- MgZnSe2 in P-4m2, tetragonal, point defect Mo(i), alloy with an ordered atomic arrangement: DD-RSH-CAM (remark: a lower state may be missing; this method missed its lab check on levels) zero phonon line (hole capture at charge +1) 2.11 eV, relaxation energy (hole capture at charge +1) 0.33 eV, mean phonon energy (hole capture at charge +1) 29 meV, lower bound on the Huang Rhys factor (hole capture at charge +1) 11.6, classical barrier to nonradiative capture (hole capture at charge +1) 2.37 eV, emission peak if radiative (hole capture at charge +1) 1.78 eV
- HfZrO4 in Cmmm, Co on Hf's site: HSE06 (remark: this method missed its lab check on levels) zero phonon line (electron capture at charge -1) 3.54 eV, relaxation energy (electron capture at charge -1) 1.03 eV, mean phonon energy (electron capture at charge -1) 77 meV, lower bound on the Huang Rhys factor (electron capture at charge -1) 13.4, classical barrier to nonradiative capture (electron capture at charge -1) 1.52 eV, emission peak if radiative (electron capture at charge -1) 2.51 eV
- ferroelectric lithium niobate in R3c, rhombohedral, point defect Ag(i): r2SCAN with HSE06 band edges (remark: a lower state may be missing; a charge may not be stable; the guest may have taken a host atom's site) zero phonon line (electron capture at charge +2) 3.10 eV, relaxation energy (electron capture at charge +2) 1.07 eV, mean phonon energy (electron capture at charge +2) 54 meV, classical barrier to nonradiative capture (electron capture at charge +2) 0.95 eV, emission width at 300 K (electron capture at charge +2) 0.64 eV
- Ga3AlP4 in P-43m, cubic, point defect H(P), alloy with an ordered atomic arrangement: r2SCAN with HSE06 band edges zero phonon line (electron capture at charge +2) 1.22 eV, relaxation energy (electron capture at charge +2) 0.47 eV, mean phonon energy (electron capture at charge +2) 29 meV, lower bound on the Huang Rhys factor (electron capture at charge +2) 16.1, classical barrier to nonradiative capture (electron capture at charge +2) 0.29 eV, emission width at 300 K (electron capture at charge +2) 0.39 eV
- MgZn3Se4 in P-43m, Ba on Zn's site, an ordered alloy: DD-RSH-CAM zero phonon line (electron capture at charge +1) 3.03 eV, relaxation energy (electron capture at charge +1) 0.31 eV, mean phonon energy (electron capture at charge +1) 18 meV, classical barrier to nonradiative capture (electron capture at charge +1) 6.07 eV, emission peak if radiative (electron capture at charge +1) 2.73 eV, emission width at 300 K (electron capture at charge +1) 0.30 eV
- hexagonal germania, point defect Ni(i): HSE06 (remark: a lower state may be missing; this method missed its lab check on levels) zero phonon line (hole capture at charge +1) 3.07 eV, relaxation energy (hole capture at charge +1) 1.33 eV, mean phonon energy (hole capture at charge +1) 57 meV, lower bound on the Huang Rhys factor (hole capture at charge +1) 23.4, classical barrier to nonradiative capture (hole capture at charge +1) 0.57 eV, emission peak if radiative (hole capture at charge +1) 1.74 eV
- luzonite Ga3AlAs4 in P-43m, vanadium (V, which isn't a vacancy) on Ga's site, an ordered alloy: r2SCAN with HSE06 band edges (remark: this method missed its lab check on levels) zero phonon line (hole capture at charge -1) 1.45 eV, relaxation energy (hole capture at charge -1) 0.14 eV, mean phonon energy (hole capture at charge -1) 23 meV, lower bound on the Huang Rhys factor (hole capture at charge -1) 6.0, classical barrier to nonradiative capture (hole capture at charge -1) 3.08 eV, emission width at 300 K (hole capture at charge -1) 0.21 eV
- Ga7AlAs8 in F-43m, Cr on Ga's site, an ordered alloy, on the 4a site with 4 As neighbours at a mean 2.46 Å: DD-RSH-CAM (remark: may be too deep; this method missed its lab check on levels) zero phonon line (electron capture at charge 0) 1.25 eV, relaxation energy (electron capture at charge 0) 0.13 eV, mean phonon energy (electron capture at charge 0) 25 meV, lower bound on the Huang Rhys factor (electron capture at charge 0) 5.4, classical barrier to nonradiative capture (electron capture at charge 0) 2.32 eV, emission peak if radiative (electron capture at charge 0) 1.11 eV